compound  symmetry  system  theory  remark  result
monoclinic HfO2  P21/c, No. 14  As dopant on an O site, charge state +1, at the O site coordinated by 3 Hf at 2.04–2.14 Å  DFT-r2SCAN  such values missed their lab check, which had only other elements; the frozen core may make Hf's shifts 10 to 20% too large  initial-state Hf 4f binding-energy shift from the perfect crystal (one atom 2.3 Å from the defect's centre) -0.02 eV; initial-state Hf 4f binding-energy shift from the perfect crystal (one atom 2.4 Å from the defect's centre) 0.14 eV; initial-state Hf 4f binding-energy shift from the perfect crystal (one atom 2.7 Å from the defect's centre) 0.45 eV; initial-state Hf 4f binding-energy shift from the perfect crystal (one atom 3.2 Å from the defect's centre) 0.16 eV
HfZrO4  Pc  vacancy of Zr, polar orthorhombic phase, Hf and Zr in alternate (001) planes, charge -2  DFT-r2SCAN  such values missed their lab check, which had only other elements  initial-state Hf 4f binding-energy shift from the perfect crystal (one atom 3.4 Å from the defect's centre, the 3rd highest in value of 3 sorts there) -0.65 eV; initial-state Hf 4f binding-energy shift from the perfect crystal (mean over 2 atoms 3.4 Å from the defect's centre, the 2nd highest in value of 3 sorts there) -0.46 eV; initial-state Hf 4f binding-energy shift from the perfect crystal (one atom 3.4 Å from the defect's centre, the highest in value of 3 sorts there) -0.20 eV; initial-state Zr 3d binding-energy shift from the perfect crystal (one atom 3.4 Å from the defect's centre) -0.56 eV; initial-state Zr 3d binding-energy shift from the perfect crystal (one atom 3.5 Å from the defect's centre) -0.58 eV; initial-state Zr 3d binding-energy shift from the perfect crystal (one atom 3.8 Å from the defect's centre) -0.20 eV